Simulation summary

r2SCAN+rVV10 predicts that AlMe3 adsorbed on bare InAs(110) (coverage 0.64 per nm², intact) has a shortest bond length between an Al atom of the adsorbate and an As atom of the surface of 2.61 Å and a largest Al-C bond length change upon adsorption of 0.066 Å.